Computed values

We ran LDA on neutral oxygen at an interstitial site (Oᵢ) in Al₂Mo [#63] (36-atom supercell, Al-rich conditions) (remark: doubtful: it includes the strain energy of another functional's geometry) and found that its formation energy E_f is -1.67 eV.

We ran HSE06 on a neutral Mo-on-P antisite (site 3 of 6) in WMo3P6As2 [Cm] (36-atom cell, from the pure elements) (remark: doubtful: it includes the strain energy of another functional's geometry) and found that its formation energy E_f is 2.87 eV.

When a neutral scandium-on-magnesium antisite defect (Sc_Mg) (next to 1 Mg, 3 Sc and 12 Zn) in Zn₈ScMg₃ [#156] (36-atom supercell, referenced to the pure elements) is calculated with r²SCAN, the formation energy E_f is -0.90 eV.

When the neutral fluorine vacancy (V_F) (site 3 of 3) in Sc₂CsF₇ [#65] (30-atom supercell, referenced to the pure elements) is calculated with r²SCAN, the formation energy E_f is 6.28 eV.

When a neutral zirconium-on-palladium antisite defect (Zr_Pd) (site 2 of 5) in InPd₁₄Zr [#123] (32-atom supercell, referenced to the pure elements) is calculated with HSE06 (remark: doubtful: it includes the strain energy of another functional's geometry), the formation energy E_f is -3.77 eV.

We ran PBEsol on a neutral Rb vacancy (12-fold site) in Rb3Mn2Br7 [I4/mmm] (24-atom cell, from the pure elements) (remark: not the ground state) and found that its formation energy E_f is 3.36 eV.

We ran PET-OMat-S (machine-learned potential) on the neutral tantalum vacancy (V_Ta) in NbTa₂B₆ [#162] (27-atom supercell, referenced to the pure elements) and found that its formation energy E_f is 1.51 eV.

We ran PBEsol on a neutral O vacancy in BaSr2AlO [Pmmm] (30-atom cell, from the pure elements) and found that its formation energy E_f is 6.17 eV.

When the neutral ruthenium vacancy (V_Ru) (next to 4 Nb and 8 Ru) in Ru₆NbTi [#123] (32-atom supercell, referenced to the pure elements) is calculated with r²SCAN, the formation energy E_f is 2.05 eV.

We ran MACE-MPA-0 (machine-learned potential) on a neutral Li interstitial in KMgH9C2O10 [P-1] (46-atom cell, from the pure elements) and found that its formation energy E_f is -1.26 eV.

When neutral nitrogen at an interstitial site (Nᵢ) in Cr₂CaB₆ [#71] (27-atom supercell, referenced to the pure elements) is calculated with PET-OMat-S (machine-learned potential), the formation energy E_f is 2.63 eV.

We ran PET-OMAD-S (machine-learned potential) on the neutral yttrium vacancy (V_Y) in GaZnCuY₃Mg₃ [#143] (27-atom supercell, referenced to the pure elements) and found that its formation energy E_f is 2.62 eV.

We ran MACE-MPA-0 (machine-learned potential) on a neutral O interstitial in UH2O4 [Cmce] (56-atom cell, from the pure elements) and found that its formation energy E_f is 1.16 eV.

When a neutral O interstitial in Sr2HfTe4 [Pbam] (28-atom cell, from the pure elements) is calculated with MACE-MPA-0 (machine-learned potential), the formation energy E_f is -2.52 eV.

When a neutral bismuth-on-indium antisite defect (Bi_In) in BiInMg [#62] (24-atom supercell, referenced to the pure elements) is calculated with PET-OMAD-S (machine-learned potential), the formation energy E_f is 0.52 eV.

We ran PET-OMAD-S (machine-learned potential) on a neutral arsenic-on-gallium antisite defect (As_Ga) (site 5 of 5) in Ga₈PAs₇ [#25] (32-atom supercell, referenced to the pure elements) and found that its formation energy E_f is 1.93 eV.

When the neutral zirconium vacancy (V_Zr) (site 3 of 5) in Al₃InZr₁₂ [#123] (32-atom supercell, referenced to the pure elements) is calculated with PBEsol, the formation energy E_f is 2.14 eV.

When a neutral Cs vacancy in Cs2N3Br [P4/mbm] (24-atom cell, from the pure elements) is calculated with HSE06, the formation energy E_f is 4.38 eV.

We ran HSE06 on a neutral O interstitial in Ta4Nb3VC8 [P2/m] (32-atom cell, from the pure elements) (remark: doubtful: it includes the strain energy of another functional's geometry) and found that its formation energy E_f is 2.20 eV.

When neutral oxygen at an interstitial site (Oᵢ) in Sn₅Nb [#51] (24-atom supercell, Sn-rich conditions) is calculated with PBEsol, the formation energy E_f is -1.83 eV.

We ran r²SCAN on a neutral titanium-on-aluminum antisite defect (Ti_Al) in Al₂Ru₃Ti [#123] (24-atom supercell, referenced to the pure elements) and found that its formation energy E_f is -0.54 eV.

We ran HSE06 on the neutral vanadium vacancy (Vac_V) (site 1 of 2) in Ta₂NbV₂C₅ [#160] (40-atom supercell, referenced to the pure elements) (remark: doubtful: it includes the strain energy of another functional's geometry) and found that its formation energy E_f is 4.91 eV.

We ran r²SCAN+rVV10 on a neutral Li interstitial in TiTaV2O6 [R3] (40-atom cell, from the pure elements) and found that its formation energy E_f is -0.38 eV.

We ran PBEsol on a neutral Ca-on-Au antisite (site 1 of 3) in Ca6Au5Cu [Cmmm] (36-atom cell, from the pure elements) (remark: doubtful) and found that its formation energy E_f is 1.82 eV.